Calculated properties

At the PBEsol level, Ni1 Ta1 Ti2 (P4/mmm) (remark: without LO-TO splitting) shows a highest Γ-point phonon frequency of 261 cm-1.

According to SCAN0, Ca1 S2 Sn1 (P4/nmm) (starting structure Pmn2_1) has a relative energy E_rel (reference: P21/m structure) of 0.08 meV per atom.

At the LDA level, Ga1 Li1 S1 Se1 (I2_12_12_1) shows a highest zone-center phonon frequency of the computed cell of 402.2 cm-1 and a ΔH_mix relative to LiGaS2 (I-42d) and LiGaSe2 (I-42d) of 3.006 meV per atom.

At the PET-OMAD-S (machine-learned potential) level, H4 Li3 Na1 (Pm-3m) shows a bulk modulus K of 39 GPa.

According to r²SCAN0, HfTa2WO10 (P4mm) has a calculated minimum direct energy gap of 4.376 eV.

At the PET-OMat-S (machine-learned potential) level, H1 I1 S1 Tl2 (P4mm) shows an elastic constant C44 of 2.14 GPa, a VRH Poisson's ratio of 0.324, an isotropic aggregate VP of 1.578 km/s, a transverse acoustic velocity vT in polycrystalline form of 0.805 km/s and a Debye temperature from elastic wave velocities of 84.69 K.

At the MACE-MPA-0 (machine-learned potential) level, In1 Li1 Se4 Zn2 (I-42m) shows an elastic constant C44 of 27.73 GPa, a VRH Poisson's ratio of 0.300, an isotropic aggregate VP of 3.858 km/s, a transverse acoustic velocity vT in polycrystalline form of 2.063 km/s and a Debye temperature from elastic wave velocities of 234.2 K.

According to PBEsol, antifluorite Li2Te ((001) biaxial strain, ε∥ = -1.5%, ε⊥ = 0) has a calculated minimum direct energy gap of 3.241 eV.

According to HSE06, Al1 As4 In3 (Pm) (using the In3AlSb4 cell parameters) has a calculated bandgap energy of 0.00 eV.

According to MACE-MPA-0 (machine-learned potential), InB3As4 (Cm) has a formation energy per atom of 0.20 eV per atom.

At the PET-OMAD-S (machine-learned potential) level, As1 Li1 Zn1 (P6_3/mmc) shows a formation energy per atom of -0.39 eV per atom.

At the MACE-MPA-0+D3(BJ) (machine-learned potential) level, H4 In3 Se4 Tl1 (P1) (using the TlIn3H4S4 cell parameters) shows a lowest optical phonon frequency at Γ (imaginary shown as negative) of 32.46 cm-1.

At the r2SCAN level, Ag1 Bi1 O1 Te1 (P4/nmm) (sheared by +2.25% between the [001] and [110] axes) (remark: doubtful: the cell may not be fully relaxed; without LO-TO splitting) shows a highest Γ-point phonon frequency of 376 cm-1.

At the r2SCAN level, F6 Pb1 Sr1 (R-3) (remark: without LO-TO splitting) shows a highest Γ-point phonon frequency of 520 cm-1.

At the PBEsol+DMFT level, La1 N1 Ni1 Si1 (P4/nmm) shows a largest screened d-shell local moment in the paramagnetic phase of 0.073 μB, a largest instantaneous d-shell moment m_inst of 0.984 μB and a QP mass enhancement of 1.141.

At the LDA level, ScZrRuCo (F-43m) shows a lowest optical phonon frequency at Γ (imaginary shown as negative) of 176.7 cm-1.

At the r²SCAN+D3(BJ) level, Hf1 Pt1 S2 Se2 (P3m1) shows a cell volume per atom of 22.0 A^3/atom.

According to HSE06, V4GaGe (P4/mmm) (remark: doubtful: it includes the strain energy of another functional's geometry) has a formation energy per atom of -0.35 eV per atom.

At the HSE06 level, Au1 Cs1 K1 P1 (Ama2) shows a calculated bandgap energy of 1.69 eV.

According to PBEsol, As1 Cs1 Zn1 (C2/m) (under an applied pressure of 4 GPa) has a lowest optical phonon frequency at Γ (imaginary shown as negative) of 46.41 cm-1.

According to LDA, Au1 Br1 Cl1 I1 Na4 (P2/m) (+1.6% [001] uniaxial strain, lateral dimensions fixed) has an E_strain of 0.875 meV per atom and a tension-positive uniaxial stress of 0.686 GPa.

At the HSE06 level, B8 Mg1 Ta3 (P6/mmm) shows a lowest optical phonon frequency at Γ (imaginary shown as negative) of 88.77 cm-1.

According to PBEsol, Ba2 O6 Rh1 Ta1 (Fm-3m) has a formation energy per atom of -2.59 eV per atom.

At the PBEsol level, anatase-type ZrO2 (remark: without LO-TO splitting) shows a highest Γ-point phonon frequency of 613 cm-1. Measurements on ZrO2 (monoclinic, P21/c) find a highest zone-centre phonon of 757 cm⁻¹ (highest Raman-active mode, Raman spectroscopy).